First-principles data

At the DFT (LDA) level, a (11-20)-oriented ordered Ta0.5Nb0.5C surface [R-3m, rhombohedral] (9.4 Å thin film) shows a DOS near E_F (about ±0.2 eV) of 0.417 states/eV per atom.
According to vdW-DF, a (0001) film of Ni2In3 (about 10 Å thick, with Ga for the outermost In) has a DOS near E_F (about ±0.2 eV) of 0.426 states/eV per atom.
According to DFT (r2SCAN), a (010)-oriented In2GaN2As surface [Imm2, orthorhombic] (3.7 Å thin film) (remark: doubtful) has a DOS near E_F (about ±0.2 eV) of 0.084 states/eV per atom.
According to DFT (PBE), a (001)-oriented Sr2CuO4 surface [I4/mmm, tetragonal] (18.6 Å thin film) (remark: doubtful) has a DOS near E_F (about ±0.2 eV) of 0.466 states/eV per atom.